Simulation summary

crystal & space group & theory & result \\
\hline
MnPd4Au4 & I4/mmm & r2SCAN meta-GGA & principal component of the electric field gradient at the gold site 6.30 ×10²¹ V/m²; Au quadrupolar asymmetry parameter ηQ 0.10; Au quadrupolar coupling constant CQ (absolute value) 83.3 MHz; highest NQR transition frequency for Au 41.7 MHz \\
Zr2Ir2In & P4/mbm & r2SCAN meta-GGA & principal component of the electric field gradient at the iridium site 12.5 ×10²¹ V/m²; Ir quadrupolar asymmetry parameter ηQ 0.72 \\
Y2IrCu3Ga4 & P-4m2 & r2SCAN meta-GGA & principal component of the electric field gradient at the iridium site -13.6 ×10²¹ V/m²; Ir quadrupolar asymmetry parameter ηQ 0.00; Ir quadrupolar coupling constant CQ (absolute value) 268 MHz; highest NQR transition frequency for Ir 134 MHz \\
Ca2Rh3Ir & P63/mmc & r2SCAN meta-GGA & principal component of the electric field gradient at the iridium site -13.1 ×10²¹ V/m²; Ir quadrupolar asymmetry parameter ηQ 0.00; Ir quadrupolar coupling constant CQ (absolute value) 259 MHz; highest NQR transition frequency for Ir 129 MHz \\
Rh6AuZn5 & Immm & r2SCAN meta-GGA & principal component of the electric field gradient at the gold site -5.00 ×10²¹ V/m²; Au quadrupolar asymmetry parameter ηQ 0.17; Au quadrupolar coupling constant CQ (absolute value) 66.2 MHz; highest NQR transition frequency for Au 33.2 MHz \\
Ag4Au & C2/m & r2SCAN meta-GGA & principal component of the electric field gradient at the gold site -5.53 ×10²¹ V/m²; Au quadrupolar asymmetry parameter ηQ 0.09; Au quadrupolar coupling constant CQ (absolute value) 73.2 MHz; highest NQR transition frequency for Au 36.6 MHz \\
Fe2Rh9Ir & P4/mmm & r2SCAN meta-GGA & principal component of the electric field gradient at the iridium site -2.85 ×10²¹ V/m²; Ir quadrupolar asymmetry parameter ηQ 0.00; Ir quadrupolar coupling constant CQ (absolute value) 56.3 MHz; highest NQR transition frequency for Ir 28.2 MHz \\
CaPd6Au2 & P42/mnm & r2SCAN meta-GGA & principal component of the electric field gradient at the gold site -8.15 ×10²¹ V/m²; Au quadrupolar asymmetry parameter ηQ 0.30 \\
La8RuAu2 & C2/m & r2SCAN meta-GGA & principal component of the electric field gradient at the gold site 16.3 ×10²¹ V/m²; Au quadrupolar asymmetry parameter ηQ 0.15 \\
CsRbHgCl4 & P21/m & r2SCAN+rVV10 & principal component of the electric field gradient at the mercury site 11.3 ×10²¹ V/m²; Hg quadrupolar asymmetry parameter ηQ 0.78; Hg quadrupolar coupling constant CQ (absolute value) 105 MHz; highest NQR transition frequency for Hg 57.8 MHz \\
SrIr2CuGa4 & R-3m & r2SCAN meta-GGA & principal component of the electric field gradient at the iridium site 6.27 ×10²¹ V/m²; Ir quadrupolar asymmetry parameter ηQ 0.00 \\
Hf4Ni3Ir & Pm & r2SCAN meta-GGA & principal component of the electric field gradient at the iridium site 21.2 ×10²¹ V/m²; Ir quadrupolar asymmetry parameter ηQ 0.84; Ir quadrupolar coupling constant CQ (absolute value) 418 MHz; highest NQR transition frequency for Ir 233 MHz \\
Zr2Au & C2/m & r2SCAN meta-GGA & principal component of the electric field gradient at the gold site -20.4 ×10²¹ V/m²; Au quadrupolar asymmetry parameter ηQ 0.68; Au quadrupolar coupling constant CQ (absolute value) 270 MHz; highest NQR transition frequency for Au 145 MHz \\
TaPd3Au & C2/m & r2SCAN meta-GGA & principal component of the electric field gradient at the gold site -8.43 ×10²¹ V/m²; Au quadrupolar asymmetry parameter ηQ 0.76 \\
Ni5PtZn2 & Cmmm & r2SCAN meta-GGA & principal component of the electric field gradient at the platinum site -13.3 ×10²¹ V/m²; Pt quadrupolar asymmetry parameter ηQ 0.55 \\
Ba2AuGa3Ge4 & P-4m2 & r2SCAN meta-GGA & principal component of the electric field gradient at the gold site -5.78 ×10²¹ V/m²; Au quadrupolar asymmetry parameter ηQ 0.00 \\
Sc4Pd2AuIn & R-3m & r2SCAN meta-GGA & principal component of the electric field gradient at the gold site 6.36 ×10²¹ V/m²; Au quadrupolar asymmetry parameter ηQ 0.00 \\
SrIr2Si2 & Fddd & r2SCAN meta-GGA & principal component of the electric field gradient at the iridium site -8.10 ×10²¹ V/m²; Ir quadrupolar asymmetry parameter ηQ 0.43 \\
Na3Cd2AuO6 & C2/m & r2SCAN meta-GGA & principal component of the electric field gradient at the gold site -2.58 ×10²¹ V/m²; Au quadrupolar asymmetry parameter ηQ 0.06; Au quadrupolar coupling constant CQ (absolute value) 34.1 MHz; highest NQR transition frequency for Au 17.0 MHz \\
BaPtAl3 & I4mm & r2SCAN meta-GGA & principal component of the electric field gradient at the platinum site -3.92 ×10²¹ V/m²; Pt quadrupolar asymmetry parameter ηQ 0.00 \\
Y8Rh3Pt2 & Cmmm & r2SCAN meta-GGA & principal component of the electric field gradient at the platinum site -7.95 ×10²¹ V/m²; Pt quadrupolar asymmetry parameter ηQ 0.04 \\
ordered Ba0.5Ca0.5Au2 & P6/mmm & r2SCAN meta-GGA & principal component of the electric field gradient at the gold site 23.1 ×10²¹ V/m²; Au quadrupolar asymmetry parameter ηQ 0.00; Au quadrupolar coupling constant CQ (absolute value) 306 MHz; highest NQR transition frequency for Au 153 MHz \\
RhAuSb4 & P21/c & r2SCAN meta-GGA & principal component of the electric field gradient at the gold site -3.16 ×10²¹ V/m²; Au quadrupolar asymmetry parameter ηQ 0.61; Au quadrupolar coupling constant CQ (absolute value) 41.7 MHz; highest NQR transition frequency for Au 22.1 MHz \\
YPtGa6 & P4/mmm & r2SCAN meta-GGA & principal component of the electric field gradient at the platinum site 9.27 ×10²¹ V/m²; Pt quadrupolar asymmetry parameter ηQ 0.00 \\